PBE run on (010)-oriented Cs3OCl surface in Pnma, #62, 6.7 Å thick film finished: electron affinity χ = 1.2 eV
PBEsol run on WGeSi in I4mm, #107, point defect V_Ge[0], 27-atom supercell, elemental reference states finished: defect formation energy = 2.1 eV
r²SCAN+D4 run on AgBiPCl in R3m, #160, 2D sheet, 1L nanosheet (remark: doubtful) finished: IP = 4.0 eV
PBEsol run on B33 ZrNi in Cmcm, (110) surface, 9.3 Å film finished: γ_surf = 2.2 J/m2